DFT results

Formula	Space group	Functional	Remark	Lowest optical-branch frequency at the BZ center (negative for an imaginary mode) [1/cm]
LaBiAl₂O₆	#44	DFT-PBEsol	doubtful: this method may have relaxed the cell to another structure than the given one	26.59
HfNiSi₂	#31	PET-OMat-S (machine-learned potential)	-	78.79